Computed values

With r2SCAN+rVV10, we obtain for a free-standing ZrO₂ slab (parent phase: tetragonal P42/nmc, orientation: (100), cation layers: 8) (top and bottom surfaces each with 1 additional O bonded as peroxide per 37 Å² in-plane cell, indices in the 3.6 × 3.6 × 5.2 Å basis) (remark: not checked against measurements; it may have no barrier to the lower form; only metastable) a mean bond length in cation layer 1 (counted from the surface, mean of both faces) of 2.106 Å, a mean bond length in cation layer 2 (counted from the surface, mean of both faces) of 2.177 Å, a mean bond length in cation layer 3 (counted from the surface, mean of both faces) of 2.171 Å and a mean bond length in cation layer 4 (counted from the surface, mean of both faces) of 2.164 Å.

With HSE06 hybrid DFT, we obtain for a titanium dopant on a germanium site in cristobalite-like germanium(IV) selenide (I4̄2d) (remark: less sure for a partly filled d or f shell; a charge may not be stable; the host's gap may be too narrow; this method missed its lab check) a transition level above valence band (-1/-2) of 2.19 eV and a transition level below conduction band (-1/-2) of 0.28 eV.

Calculations on the (101̄0)-plane 180° domain wall of wz-Zn₀.₉₁₇Be₀.₀₈₃O (zigzag inversion domain wall IDB*, one random distribution of the alloying elements, 216 sites in the model) with LDA on r2SCAN+rVV10 geometries (remark: not checked against measurements) yield a wall energy of 196 mJ/m² and a mean barrier for the wall to move one step, held flat of 279 mJ/m².

Calculations on an O atom (bonded to 2 In and 1 Ga; 3.82 Å from the defect) at an O vacancy holding one H (charge -1; as H on metal; the missing O was bonded to 2 In and 1 Zn; nearest metals In at 1.6 Å, In at 2.1 Å, In at 2.2 Å, Zn at 2.6 Å and Zn at 3.1 Å) in In-Ga-Zn oxide (amorphous, 3:1:1 metal atomic ratio) with HSE06 on r2SCAN geometries (remark: such values missed their lab check; a learned potential made the glass; it may ionize in a larger cell; metals trap two of the electrons, and in HSE06 such forms are almost never as stable as charge +1) yield a quadrupole coupling C_Q of ¹⁷O of 5.72 MHz.

With r2SCAN+rVV10, we obtain for polar orthorhombic (space group No. 29) HfO₂ co-substituted with La (3.12% of cation sites) and Al (3.12% of cation sites) plus compensating O-site vacancies (1.56% of O sites) (fully relaxed, single Hf₃₀LaAlO₆₃ SQS) (remark: not checked against measurements) a lattice constant a of 5.231 Å, a lattice constant b of 5.006 Å and a lattice constant c of 5.062 Å.

Calculations on wurtzite AlN with Mg on 16.7% of the cation sites and Zr on 16.7% of the cation sites ((0001) film at 0% biaxial strain, one quasi-random Al32Mg8Zr8N48 cell) with r2SCAN+rVV10 yield an effective coordination number of N of 3.8 and a mean bond length of N of 1.943 Å.

With B3LYP-D4/C-PCM with no outer waters, we obtain for Ce(H₂PO₄)(H₂O)₇²⁺ (aq) (square antiprismatic, doublet, ligand bound by 1 phosphoryl O, protonated at phosphoryl O ×2; ligand, in any protonation state: phosphate) a bond length from Ce to the ligand's phosphoryl O of 2.389 Å, a shortest bond length from Ce to water of 2.569 Å and a longest bond length from Ce to water of 2.662 Å.

With LAK + Boltzmann transport with a constant mean free path, we obtain for NaSn₂As₂ (R3̄m) (r2SCAN lattice parameters and atomic positions) (remark: the same calculation in r2SCAN missed its lab check; without dispersion, so weakly bound layers or chains may lie too far apart; the mean Hall coefficient's sign depends on the scattering that is assumed; so anisotropic that a polycrystal's value can lie far from the mean) an ordinary weak-field Hall coefficient at 295 K (negative if electron-like) (field along a) of 7.02 ×10⁻¹⁰ m³/C, an ordinary weak-field Hall coefficient at 295 K (negative if electron-like) (field along c) of 3.33 ×10⁻¹⁰ m³/C and an ordinary weak-field Hall coefficient at 295 K (negative if electron-like) (averaged over directions) of 5.79 ×10⁻¹⁰ m³/C.

With r2SCAN meta-GGA, we obtain for Sr₃Au₂ (R3̄) (r2SCAN lattice parameters and atomic positions) a ballistic conductance per area (across the (0001) plane) of 0.254 ×10¹⁵ S/m², a ballistic conductance per area (across the (10-10) plane) of 0.193 ×10¹⁵ S/m², a ballistic conductance per area (across the (11-20) plane) of 0.195 ×10¹⁵ S/m² and a ballistic conductance per area (across the (10-11) plane) of 0.204 ×10¹⁵ S/m².

Calculations on the reaction O-H* + SiPh(OMe)3 → O-Si(OMe)3* + C6H6 (first ligand exchange) on alpha-cristobalite SiO₂ (101) surface, single silanol coverage 4.9 /nm² (periodic surface cell, 1.63 nm²) with r2SCAN+rVV10 (remark: not checked against measurements) yield an adsorption energy before reaction (negative if bound) of -1.15 eV, a reaction energy (from the separated reactants to the separated products) of -2.02 eV, a reaction energy (from the separated reactants to the adsorbed products, before desorption) of -2.25 eV and a desorption energy of the gaseous product of 0.23 eV.

Calculations on the reaction Si-Si + H2O → Si-OH + H-Si of one molecule with one Si-Si bond in silicon-rich hydrogenated amorphous silicon nitride (SiN:H) with 13% H (modelled as Si52N56H16) (at one 2.6 Å bond picked for a low transition state, with the attacked Si bonded to 2 N and 2 Si, and the leaving Si to 1 N and 3 Si at angles of 109°, 112° and 126° to the bond) with rev-vdW-DF2 on r2SCAN+rVV10 geometries (remark: the same calculation in r2SCAN+rVV10 missed its lab check on reaction energies; the glass is a bond-switching model) yield a reaction energy (from the free gas and the empty glass, negative if favourable) of -0.87 eV.

With harmonic transition-state theory on rev-vdW-DF2, we obtain for the elementary step SiFI* + * → SiF* + I* on TaSi₂(101̄2) with Si termination (remark: this method missed its lab check on barriers) a log10 of the forward rate constant in s⁻¹ (200 °C) of 11.7, a log10 of the forward rate constant in s⁻¹ (300 °C) of 11.9 and a log10 of the forward rate constant in s⁻¹ (400 °C) of 12.0.

Calculations on the reaction OH* + BuPO3H2 → O2P(OH)Bu* + H2O (BuPO3H2 = butylphosphonic acid) on amorphous Al2O3 with 7.2 OH per nm² (1.11 nm² cell, gas at 10 Pa) with transition-state theory on ωB97M-V//r2SCAN+rVV10 (remark: r2SCAN+rVV10 missed its lab check on sticking probabilities; no saddle was found; one patch of a glass that a learned potential made; other bonds change too; the path is probably at a poor site; the slab has a lower form; with estimated vibrations) yield a log10 of the net rate per site in s⁻¹, ignoring competing reactions (150 °C) of -6.7, a log10 of the net rate per site in s⁻¹, ignoring competing reactions (250 °C) of -2.2, a log10 of the net rate per site in s⁻¹, ignoring competing reactions (350 °C) of 0.9 and a log10 of the net rate per site in s⁻¹, ignoring competing reactions (450 °C) of 2.6.

With r2SCAN meta-GGA, we obtain for the I1 stacking fault on (0001) in BeO (P63mc) (under 3% compressive strain along the plane's normal, counting the work against that constant stress) (remark: not checked against measurements) a fault energy of 48.1 mJ/m².

Calculations on W on Zr's site in HfZrO4 (Cmmm) with DD-RSH-CAM yield an emission width at 300 K (hole capture at charge +1) of 0.79 eV.

With rev-vdW-DF2//r2SCAN+rVV10, we obtain for the reaction [C5H14NSi]* + Mo(NtBu)2(NMe2)2 → NMe2* + [C5H14NSi]Mo(NtBu)2(NMe2)* (Mo(NtBu)2(NMe2)2 = bis(tert-butylimido)bis(dimethylamido)molybdenum) at a full inhibitor layer of (dimethylamino)trimethylsilane (bound by SiMe3(NMe2) → SiC5H14N* + ½ H2; 2.0 per nm²) on bare Mo(110) (1.54 nm² cell) (remark: not checked against measurements) a transition-state energy (relative to the separated reactants) of 0.46 eV, an activation barrier (from the adsorbed state) of 1.53 eV and a reaction energy (from the separated reactants to the adsorbed products) of -0.81 eV.

With LAK on r2SCAN geometries, we obtain for an In atom (neighbours O at 2.15, 2.21, 2.30 and 2.31 Å; nearest metal Zn at 3.13 Å; 2.02 Å from the defect) with the most spin in its sphere at an O vacancy (charge +1; the missing O was bonded to 2 In and 1 Zn; nearest metals In at 2.0 Å, Zn at 2.1 Å, In at 2.3 Å, In at 3.1 Å and Zn at 3.8 Å) in amorphous In-Zn oxide (In:Zn = 1:1) (remark: not checked against measurements; a learned potential made the glass; it may ionize in a larger cell; the isotropic part lacks core polarization; this form is never the stable one in HSE06) an isotropic ¹¹⁵In hyperfine coupling of 5151 MHz, a principal ¹¹⁵In hyperfine value (smallest in size) of 5062 MHz, a principal ¹¹⁵In hyperfine value (middle in size) of 5069 MHz and a principal ¹¹⁵In hyperfine value (largest in size) of 5323 MHz.

Calculations on an adatom of Ni on free-standing monolayer 1T-SnS2 with r2SCAN+rVV10 + spin-orbit coupling (remark: such values missed their lab check) yield a transition level above valence band (+2/+1) of -0.48 eV, a transition level below conduction band (+2/+1) of 2.44 eV, a transition level relative to the vacuum level (+2/+1) of -7.59 eV, a transition level above valence band (+1/0) of 0.88 eV, a transition level below conduction band (+1/0) of 1.08 eV and a transition level relative to the vacuum level (+1/0) of -6.23 eV.

Calculations on an extra Cl atom in amorphous Ta36Si14N50 (in one cell, at the highest saddle of the easiest endless path, with nearby atoms Si 2.12, N 2.29, Ta 2.45, Ta 2.85, Ta 3.09 Å away, without zero-point energy) with r2SCAN meta-GGA (remark: not checked against measurements; for H in metallic glasses such barriers are mostly above the measured ones; a learned potential made the glass) yield an activation energy of permeation (per atom, from Cl2 gas) of 3.94 eV.

With r2SCAN-D4//ωB97X-D3(BJ), we obtain for the dissociative attachment of a free electron to Mo(O)H (gas phase, products MoH⁻ and O) (remark: not checked against measurements; a ground state's spin is unsure) a thermochemical threshold energy at 0 K of 5.56 eV.

With B2GP-PLYP-D3(BJ)//ωB97X-D3(BJ), we obtain for the gas-phase dissociative electron attachment e⁻ + As(tBu)Cl2 → As(tBu)Cl⁻ + Cl (remark: not checked against measurements) a thermochemical threshold energy at 0 K of 2.00 eV.

With r2SCAN+rVV10, we obtain for the reaction Hf(OiPr)4 → C12H27HfO4* + H* (by C-H scission; Hf(OiPr)4 = tetraisopropoxohafnium) at a full inhibitor layer of butanethiol (bound by BuSH → C4H9* + S* + ½ H2; 2.7 per nm²), less one molecule per cell, on bare W(110) (1.48 nm² cell) (remark: not checked against measurements; no path to this product was searched; the inhibitors move aside, over an unknown barrier) a reaction energy (from the separated reactants to the adsorbed products) of -2.43 eV.

With r2SCAN+rVV10, we obtain for wz-AlN with a cation-site Lu concentration of 16.7% (film orientation (0001), +3% biaxial strain, Al₄₀Lu₈N₄₈ simulation cell, one quasi-random structure) a volume per cation site of 23.21 Å³, a c/a ratio of 1.487, a mean internal parameter u of 0.3989 and a mean in-plane stress (positive if tensile) of 10.0 GPa.

Calculations on an O vacancy near the interface of amorphous Al2O3 on amorphous InGaZnO4 (2.5 Å into the amorphous InGaZnO4 from interface 2, total charge +1, reaction: H in the O vacancy → the vacancy + H on a nearby anion) with HISS (remark: one path at one site in one model; a doubtful saddle; an end point may not be fully relaxed; may include a change elsewhere in the stack; no saddle lies above both ends; more than one step, with one saddle converged; the products have a lower arrangement; not checked against measurements) yield a reverse barrier of 0.00 eV.

With harmonic transition-state theory on r2SCAN+rVV10//rev-vdW-DF2, we obtain for ZnCl + H → Zn + HCl (all species adsorbed on Rh(111)) (remark: the same calculation in rev-vdW-DF2 missed its lab check on barriers; no saddle, and the path may rise further; the slab's lower magnetic state isn't used) a log10 of the forward rate constant in s⁻¹ (200 °C, per site at unit coverages) of -2.4, a log10 of the forward rate constant in s⁻¹ (300 °C, per site at unit coverages) of 0.4, a log10 of the forward rate constant in s⁻¹ (400 °C, per site at unit coverages) of 2.4 and a log10 of the backward rate constant in s⁻¹ (300 °C, per site at unit coverages) of 12.7.

With LAK on r2SCAN geometries, we obtain for 3C-SiC (F-43m) with N on 6.25% of the C sites (3.0×10²¹ cm⁻³) (periodic array of neutral dopants, at the undoped r2SCAN lattice, no spin-orbit coupling) (remark: the same calculation in HSE06 missed its lab check) an optical effective mass of the electrons of 0.413 m_e and a unscreened plasma energy of 3.18 eV.

Calculations on gaseous AlH2(tBu)⁺ (doublet, cation of: (tert-butyl)dihydridoaluminium) with ωB97X-D3(BJ) yield a Hirshfeld charge on the Al atom of 0.65 e, a Hirshfeld charge on each lone H on the central Al of -0.10 e, a Hirshfeld charge on the tert-butyl ligand of 0.56 e, a Hirshfeld spin population on the Al atom of 0.15, a Hirshfeld spin population on each lone H on the central Al of 0.02 and a Hirshfeld spin population on the tert-butyl ligand of 0.81.

Calculations on the unimolecular decomposition of InF₂I(g) to InF₂(g) and I(g) with PBE0-D3(BJ)//ωB97X-D3(BJ) (remark: not checked against measurements) yield a bond dissociation energy at 0 K of 2.57 eV.

With HSE06 hybrid DFT, we obtain for Pb on Ga's site in β-Ga2O3 (C2/m) (in its lowest form at each charge) (remark: not checked against measurements) a change in formation energy at a hydrostatic volume change of -1.5% (charge +1, Fermi level at the valence band top) of 182 meV, a change in formation energy at a hydrostatic volume change of +1.5% (charge +1, Fermi level at the valence band top) of -178 meV, a change in formation energy at -2% biaxial strain in the (001) plane (charge +1, Fermi level at the valence band top) of 349 meV, a change in formation energy at +2% biaxial strain in the (001) plane (charge +1, Fermi level at the valence band top) of -254 meV, a change in formation energy at -1% strain under uniaxial stress along [100] (charge +1, Fermi level at the valence band top) of 30 meV and a change in formation energy at +1% strain under uniaxial stress along [100] (charge +1, Fermi level at the valence band top) of -28 meV.

Calculations on substitutional W on the Zr site in amorphous Ru₅₀Zr₅₀ (avg. over sites) with PBEsol on r2SCAN geometries (remark: the same calculation in r2SCAN missed its lab check; a learned potential made the glass; only 1 site gave a value; sites were chosen for an easy hop of the host's atom) yield an activation energy of the vacancy hop relative to Zr's own (barrier difference less binding) of 0.50 eV.

With ωB97M-V/SMD//B3LYP-D4 with no outer waters, we obtain for the aqueous complexation equilibrium Ag(NH₂OH)(H₂O)₃⁺ + NH₂OH = Ag(NH₂OH)₂(H₂O)⁺ + 2 H₂O (ligand, in any protonation state: hydroxylamine) (remark: this method missed its lab check; the method's mean absolute error on like measurements is 8.1 log units) a log10 of the binding constant at 25 °C of 3.3 and a standard Gibbs energy of reaction at 25 °C of -18.7 kJ/mol.

With PBEsol ΔSCF on HSE06 geometries, we obtain for an O atom (bonded to 2 Si at 1.63 to 1.64 Å with an angle of 133°; 2.5 Å from the defect's centre; 2.8 Å into the amorphous SiO2 from the interface) at an O vacancy (charge 0; 2.6 Å into the amorphous SiO2 from the interface) in a stack of SiO2 on Si(001) under 1.5% biaxial tension (remark: atoms' shifts narrowly missed their lab check; one small model of the interface) a core-level O 1s binding-energy shift (relative to the mean line inside the amorphous SiO2 without the defect) of -0.51 eV, an initial-state part of the O 1s shift (relative to the mean line inside the amorphous SiO2 without the defect) of -0.13 eV and a final-state (screening) part of the O 1s shift (relative to the mean line inside the amorphous SiO2 without the defect) of -0.38 eV.